Calculated properties

YMn3Ni2 in Amm2
functional: r2SCAN
stiffness coefficient c$_{11}$: 207 GPa
stiffness coefficient c$_{12}$: 67.8 GPa
stiffness coefficient c$_{13}$: 65.6 GPa
stiffness coefficient c$_{22}$: 137 GPa
stiffness coefficient c$_{23}$: 65.7 GPa
stiffness coefficient c$_{33}$: 146 GPa

Fe3Co in P2/m
functional: r2SCAN
stiffness coefficient c$_{15}$: 9.5 GPa

Sc-Fe-In compound Sc$_2$FeIn in P4/mmm
functional: r2SCAN
stiffness coefficient c$_{44}$: 45.8 GPa

BiMgAuTe3 in P21/m
functional: r2SCAN+rVV10
stiffness coefficient c$_{66}$: 33.9 GPa
stiffness coefficient c$_{25}$: 4.2 GPa
stiffness coefficient c$_{35}$: -4.0 GPa

Sr-Pt-Al compound Sr$_2$PtAl$_7$ in P$\bar{4}$m2
functional: r2SCAN
stiffness coefficient c$_{44}$: 13.5 GPa

Pd-Pt-Ag compound PdPt$_4$Ag in P4/mmm
functional: r2SCAN
stiffness coefficient c$_{66}$: 29.8 GPa

La₆NiRhIn₂ in P1̄
functional: r2SCAN
stiffness coefficient c$_{24}$: 0.5 GPa
stiffness coefficient c$_{25}$: 0.9 GPa
stiffness coefficient c$_{26}$: 1.9 GPa
stiffness coefficient c$_{34}$: 1.6 GPa
stiffness coefficient c$_{35}$: 0.2 GPa
stiffness coefficient c$_{36}$: -0.9 GPa

La6IrTe5 in C2/m
functional: r2SCAN+rVV10
stiffness coefficient c$_{44}$: 35.7 GPa
stiffness coefficient c$_{55}$: 40.2 GPa
stiffness coefficient c$_{66}$: 28.3 GPa
stiffness coefficient c$_{25}$: 11.3 GPa